Simulation summary

compound & system & theory & remark & formation energy of the Ru self-interstitial [eV] \\
\hline
Ru self-diffusion along the coincidence interface of Ru(0001) with bcc Ta(110) & commensurate 6:5 supercell, rotated 19.5°, with Ta strained 0.2%/-1.8% & DFT-PBEsol & the same calculation in r2SCAN missed its lab check; an idealized interface; may depend on the cell's width & 2.71 \\